First-principles data

When Li2SiSe3 in Cmc21 is calculated with DD-RSH-CAM, the calculated E_gap is 3.75 eV.
When a Ti-on-Hf substitution (Ti_Hf) in HfPd3 in Pm-3m (1 in every 8 substituted) is calculated with DFT-HSE06 (remark: doubtful: the run may have ended in a false, metastable or unconverged electronic or spin state), the substitution energy is 0.90 eV.
We ran DFT-HSE06 on SrBiO2Cl in P21/m and found that its cell length a is 6.863 angstrom, its unit-cell edge length b is 4.236 angstrom, its c-axis length is 7.890 angstrom, its mass per unit volume is 5.460 g/cm3, its mean distance to the closest neighbouring atom is 2.339 angstrom and its ∠(a, c) of the conventional cell is 105.2 °.
When RhPt2Ni2Al5 in P4/mmm is calculated with DFT-PBEsol (remark: without LO-TO splitting), the top zone-centre optical mode is 399 cm⁻¹.
We ran mTASK on a (100) slab of ScAuAg in P4/nmm (5.3 Å thick layer) and found that its near-Fermi-level density of states (DOS, window half-width ≈ 0.2 eV) is 0.573 states/eV per atom.
We ran DFT-PBEsol on a neutral missing Pt atom (v_Pt) (site 3 of 3) in Ca2MgPt4Al3 in P-4m2 (40-atom cell, chemical potentials of the pure elements) and found that its formation energy is 2.59 eV.
When PdPt2F9 in P321 is calculated with DFT-r2SCAN (remark: doubtful: it includes the strain energy of another functional's geometry), the alloy formation enthalpy from the P321 parent compounds PdF3 and PtF3 is -72.75 meV/atom.
We ran DFT-PBEsol on a W-on-Nb substitution (W_Nb) (5-fold site) in gamma-Nb4N3 (1 in every 20 substituted) and found that its substitution energy is 1.85 eV.